Computed values

r2SCAN+rVV10 gives monoclinic In2TlK3I6 in C2/m, no. 12 a cell volume per atom of 42.5 Å^3/atom.
DFT (r2SCAN) predicts that tetragonal AlGa4Au3La2 in P-4m2, no. 115 has a 5d-projected electron count per La site in the occupied bands of 2.1, a centre of gravity of the occupied La 5d states with respect to the Fermi energy of -2.44 eV, a 4f-projected electron count per La site in the occupied bands of 0.2, a centre of gravity of the occupied La 4f states with respect to the Fermi energy of -1.83 eV, a 5d-projected electron count per Au site in the occupied bands of 9.5 and a centre of gravity of the occupied Au 5d states with respect to the Fermi energy of -5.29 eV.
DFT (r2SCAN) gives triclinic CuAgSr2F8 in P-1, no. 2 a cell volume per atom of 15.1 Å^3/atom.
r2SCAN+rVV10 shifted to the HSE06 gap predicts that trigonal Nb3SBr7 in P3m1, no. 156 has a long-wavelength refractive index of 2.65, an optical permittivity ε_opt of 7.01, a refractive index at a wavelength of 589 nm of 2.76, a static electronic birefringence of 0.350, a birefringence Δn at 589 nm of 0.810 and a direct absorption onset at α = 1 μm⁻¹ of 1.60 eV.
DFT (r2SCAN) predicts that tetragonal Zn3Pd2Hf in P4mm, no. 99 has an energy width ΔE of the hyperbolic window of 0.00 eV and an absorptive part ε2 of the interband dielectric function averaged from 800 to 2500 nm of 48.
r2SCAN+rVV10 predicts that cubic potassium hexachlorotantalate(IV) in Fm-3m, no. 225 has a nearest-neighbour bond length d(Ta–Cl) of 2.40 Å and a nearest-neighbour bond length d(K–Cl) of 3.46 Å.
hybrid DFT (HSE06) gives rhombohedral PaOBrCl in R3m, no. 160 a calculated Eg of 2.09 eV.
r2SCAN+U+rVV10 predicts that FrWCl6 in C2/c has a mean Fr Bader volume of 39.5 Å³, a mean W Bader volume of 11.6 Å³ and a mean Cl Bader volume of 29.7 Å³.